PBEsol+DMFT run on vanadium tungsten silicide (VW2Si6) in I4/mmm, (110)-oriented surface, slab thickness = 4.5 Å finished: largest paramagnetic-state d-shell local moment at long times = 0.778 μB, maximum equal-time d-shell moment = 2.038 μB, m*/m_band = 1.261
PBEsol+DMFT run on PdNiSb in F-43m, Pb substituting for Sb, 1 in 8 finished: largest paramagnetic-state d-shell local moment at long times = 0.090 μB, maximum equal-time d-shell moment = 0.973 μB
PBEsol+DMFT run on HfZr3TiN5 in I4mm, O substituting for N (next to 1 Hf, 1 Ti and 4 Zr), 20% O finished: largest paramagnetic-state d-shell local moment at long times = 0.195 μB, maximum equal-time d-shell moment = 1.479 μB
PBEsol+DMFT run on VCo3Ni3 intermetallic in P6_3/m finished: largest paramagnetic-state d-shell local moment at long times = 0.724 μB, maximum equal-time d-shell moment = 1.914 μB, m*/m_band = 2.124
PBEsol+DMFT run on Pd4Hf4Te15Cl in P3m1 finished: largest paramagnetic-state d-shell local moment at long times = 0.047 μB, maximum equal-time d-shell moment = 0.849 μB
PBEsol+DMFT run on dinickel orthosilicate (Ni2SiO4) in Fd-3m, C at the O position (C_O), x_C = 3.12% finished: largest paramagnetic-state d-shell local moment at long times = 1.877 μB, maximum equal-time d-shell moment = 1.909 μB
PBEsol+DMFT run on TaNb2WTe8 in Imm2 finished: largest paramagnetic-state d-shell local moment at long times = 0.256 μB, maximum equal-time d-shell moment = 1.760 μB, m*/m_band = 1.104
PBEsol+DMFT run on Ti3Rh intermetallic in Cmcm, (001)-oriented surface, slab thickness = 4.4 Å finished: largest paramagnetic-state d-shell local moment at long times = 0.286 μB, maximum equal-time d-shell moment = 1.703 μB, m*/m_band = 1.233